Computed values

GGA-PBEsol gives CoFe3NiPt5 (space group #6) a cell volume per atom of 13.2 Å^3/atom.

r²SCAN gives Ge3PbSi4Y6 (space group #1) (-4.5% biaxial strain parallel to (001)) an electronic density of states near the Fermi level (within about 0.4 eV) of 0.385 states/eV per atom, a strain energy of 55.22 meV atom⁻¹ and an average in-plane stress (tensile positive) of -9.401 GPa.

HSE06 gives NaSnF2Cl (space group P21/m) a calculated energy gap of 4.64 eV.

SevenNet-0 (machine-learned potential) gives AlC4W2Zr (space group #12) a cell volume per atom of 11.1 Å^3/atom.

r²SCAN gives Bi3NbO7 (space group #20) (+2.4% (010) biaxial strain, out-of-plane dimension fixed) an electron band mass of 0.63 mₑ.

r²SCAN gives Fe4HfTa (space group #164) a cell volume per atom of 14.0 Å^3/atom.

r2SCAN+SOC predicts that BiF6V (space group #225) (remark: doubtful: the average over energy may be far from the value at the Fermi level itself, and can even change the other way) has an electronic density of states near the Fermi level (within about 0.2 eV) of 1.002 states/eV per atom.

GGA-PBEsol gives F6GeK2Mn (space group #148) (FM configuration) a lattice parameter a of 6.053 Å, a cell length c of 14.55 Å, a density of 3.451 g/cm3 and an average nearest-neighbour interatomic distance of 2.225 Å.

PET-OMat-S (machine-learned potential) predicts that Ga3Pu (space group #221) has a G_VRH of 39.99 GPa, a Young's modulus (Voigt–Reuss–Hill average) of 99.31 GPa, a maximum zone-centre vibrational frequency of the computational cell of 170.0 1/cm, a Poisson's ratio (Voigt–Reuss–Hill average) of 0.241, a longitudinal acoustic velocity (polycrystalline average) of 3.497 km/s and a polycrystalline transverse sound velocity of 2.041 km/s.

r²SCAN gives TaPd7 (space group I4/mmm) (+3% biaxial strain in the (110) plane, other dimensions held) an average nearest-neighbour interatomic distance of 2.774 Å, a shortest bond length from Pd to its first coordination sphere of 2.766 Å and a longest Pd bond length in the first coordination shell of 2.928 Å.

r2SCAN+rVV10 predicts that SnBrI (space group Pnma) (+1% biaxial strain in the (001) plane) has a longest I bond length in the first coordination shell of 3.072 Å and a perpendicular strain ε_⊥ along the (001) normal of -0.901 %.

EAM (force field) gives γ-titanium monoaluminide (+1.5% [110] uniaxial strain) a lowest q = 0 optical phonon frequency ν_opt (minus sign if imaginary) of 150.4 1/cm.

HSE06 gives K3TaSe3Te (space group Cmc21) a density of 3.897 g/cm3, an average nearest-neighbour interatomic distance of 2.770 Å, a lattice parameter a of 10.66 Å, a b-axis lattice constant of 12.56 Å, a cell length c of 8.437 Å and a mean first-shell distance ⟨R⟩ for the K site of 3.690 Å.

r²SCAN gives AlAs2Ga2P (space group #44) a lattice parameter a of 3.961 Å, a b-axis lattice constant of 11.88 Å, a cell length c of 5.598 Å, a density of 4.378 g/cm3 and an average nearest-neighbour interatomic distance of 2.398 Å.

r²SCAN gives Ga3Al2P2Sb3 (space group I-4m2) a polycrystalline transverse sound velocity of 2.968 km/s and a θ_D from the mean sound velocity of 333.9 K.

r2SCAN+rVV10 predicts that BiO3Si2 (space group #63) has a cell volume per atom of 18.3 Å^3/atom.